Crystal, Space group, Case, Functional, Remark, Result
V5Se4, I4/m, +4.5% uniaxial strain along [100], DFT-LDA, -, density of states within about 0.2 eV of the Fermi level 0.777 states/eV per atom
OsBa₂P₂, "I4/mmm, tetragonal", under an applied pressure of 4 GPa, AM05, -, density of states within about 0.2 eV of the Fermi level 0.479 states/eV per atom; spin polarisation near the Fermi level -29.77 %; largest spin moment on one atom 0.173 μB
TaSiC₂, "Pmm2, orthorhombic", -, DFT-LDA, -, density of states within about 0.2 eV of the Fermi level 0.354 states/eV per atom; mean Fermi velocity 3.820 10⁵ m/s
PdMoTiHf, "P4mm, tetragonal", "+3.6% (001) biaxial strain, out-of-plane dimension fixed", r2SCAN meta-GGA, -, "density of states within about 0.2 eV of the Fermi level 0.707 states/eV per atom; mean Fermi velocity 3.825 10⁵ m/s; energy relative to the unstrained cell 49.57 meV/atom; mean in-plane stress, positive in tension 12.27 GPa"
AlPt₂Ca₂, "Immm, orthorhombic", under uniaxial strain of +1.5% in the [001] direction, DFT-LDA, -, density of states within about 0.2 eV of the Fermi level 0.421 states/eV per atom
MoWTa₂N₄, "P3m1, trigonal", -, TPSS, -, density of states within about 0.2 eV of the Fermi level 0.305 states/eV per atom
IrMo₂O₆, "P3̄m1, trigonal", -, OFR2, not the ground state, density of states within about 0.2 eV of the Fermi level 0.212 states/eV per atom; spin polarisation near the Fermi level -26.51 %; largest spin moment on one atom 1.719 μB
SnHf₂S₄Te₂, "P3m1, trigonal", (0001) in-plane biaxial strain of -2.4%, r2SCAN+D3(BJ), -, "density of states within about 0.2 eV of the Fermi level 0.255 states/eV per atom; energy relative to the unstrained cell 14.01 meV/atom; mean in-plane stress, positive in tension -3.645 GPa"
Ru₂LaSrSi₂, "P4mm, tetragonal", -, AM05+SOC, -, density of states within about 0.2 eV of the Fermi level 0.707 states/eV per atom
CoScF₆, "R3̄, rhombohedral", -, DFT-LDA, "doubtful: the average over energy may be far from the value at the Fermi level itself, and can even change the other way", density of states within about 0.2 eV of the Fermi level 0.913 states/eV per atom
AlGaPd₂In₄, "P6̄m2, hexagonal", -, HSE06 hybrid DFT, -, density of states within about 0.2 eV of the Fermi level 0.323 states/eV per atom
Pt5Ge2Si3, P2/m, at 4.5 GPa, r2SCAN meta-GGA, -, density of states within about 0.2 eV of the Fermi level 0.344 states/eV per atom
GaAgZr, "P6̄2m, hexagonal", -, DFT-LDA, -, density of states within about 0.2 eV of the Fermi level 0.368 states/eV per atom
Co2AgCuAl6, P3m1, at 3 GPa, HSE06 hybrid DFT, -, density of states within about 0.2 eV of the Fermi level 0.248 states/eV per atom
L12 AgPt₃, -, under uniaxial strain of +0.75% in the [111] direction, SCAN, doubtful, density of states within about 0.2 eV of the Fermi level 0.863 states/eV per atom
MoZr₂Mg, "P4/mmm, tetragonal", "uniaxially strained by +2.25% along [001], zero transverse strain", DFT-LDA, -, density of states within about 0.2 eV of the Fermi level 1.025 states/eV per atom; mean Fermi velocity 2.969 10⁵ m/s
PtNbHfS₆, "P3m1, trigonal", under uniaxial strain of -1% in the [112̄0] direction, rev-vdW-DF2, -, "density of states within about 0.2 eV of the Fermi level 0.287 states/eV per atom; energy relative to the unstrained cell 0.944 meV/atom; uniaxial stress, positive in tension -1.431 GPa"
AlCaGe, "P6̄m2, hexagonal", -, DFT (PBEsol), -, density of states within about 0.2 eV of the Fermi level 0.346 states/eV per atom; mean Fermi velocity 6.796 10⁵ m/s
TaMo3Ir2Co2, Fmm2, -, HSE12s, "doubtful: the k-mesh, or the interpolation on it, may be too coarse", density of states within about 0.2 eV of the Fermi level 0.544 states/eV per atom
GaCuNi₂, "P4/mmm, tetragonal", -, HSE06 hybrid DFT, -, density of states within about 0.2 eV of the Fermi level 0.182 states/eV per atom; shear modulus (Hill average) 72.19 GPa; Young's modulus (Hill average) 190.1 GPa; elastic constant C11 253.4 GPa; elastic constant C12 103.8 GPa; elastic constant C13 157.9 GPa
Ni₂RuMgC, "P4/mmm, tetragonal", -, r2SCAN meta-GGA, -, density of states within about 0.2 eV of the Fermi level 0.252 states/eV per atom; shear modulus (Hill average) 103.3 GPa; Young's modulus (Hill average) 265.5 GPa; elastic constant C11 348.3 GPa; elastic constant C12 118.7 GPa; elastic constant C13 111.4 GPa
NiPd₃Ti₂Ge₃, "Amm2, orthorhombic", -, DFT (PBEsol), -, density of states within about 0.2 eV of the Fermi level 0.949 states/eV per atom
CuPtCo₅, "I4mm, tetragonal", using the Co₅NiCu cell parameters, DFT (PBEsol), -, density of states within about 0.2 eV of the Fermi level 0.962 states/eV per atom; spin polarisation near the Fermi level -59.85 %; largest spin moment on one atom 1.633 μB
Pt₆CrTa, "P6̄m2, hexagonal", -, HSE06 hybrid DFT, -, density of states within about 0.2 eV of the Fermi level 0.474 states/eV per atom; spin polarisation near the Fermi level 27.84 %; largest spin moment on one atom 3.486 μB
TiSe₂, "R3m, rhombohedral", -, DFT-LDA, -, density of states within about 0.2 eV of the Fermi level 0.639 states/eV per atom; mean Fermi velocity 1.818 10⁵ m/s
IrCo8, I4/mmm, at 8 GPa, DFT (PBEsol), -, density of states within about 0.2 eV of the Fermi level 1.324 states/eV per atom; spin polarisation near the Fermi level -38.38 %; largest spin moment on one atom 1.558 μB
BaPbTaNbO6, F-43m, -, DFT (PBEsol), -, density of states within about 0.2 eV of the Fermi level 0.315 states/eV per atom; shear modulus (Hill average) 62.61 GPa; Young's modulus (Hill average) 169.6 GPa; elastic constant C11 364.5 GPa; elastic constant C12 109.4 GPa; elastic constant C44 37.18 GPa
Pt₅Pd₃Cr₂, "Pm, monoclinic", ferromagnetic order, HSE12s, doubtful: the cell isn't fully relaxed, density of states within about 0.2 eV of the Fermi level 0.448 states/eV per atom; spin polarisation near the Fermi level 34.89 %; largest spin moment on one atom 3.726 μB
Tl4Se5Te, I4/m, -, DFT-LDA, -, density of states within about 0.2 eV of the Fermi level 0.547 states/eV per atom
Pt₃Rh₄, "Imm2, orthorhombic", -, DFT (PBEsol), -, density of states within about 0.2 eV of the Fermi level 1.616 states/eV per atom
ScGeSbTe₄, "R3m, rhombohedral", -, vdW-DF-C09, -, density of states within about 0.2 eV of the Fermi level 0.114 states/eV per atom
PbAl₈, "I4/mmm, tetragonal", -, r2SCAN+rVV10, -, density of states within about 0.2 eV of the Fermi level 0.387 states/eV per atom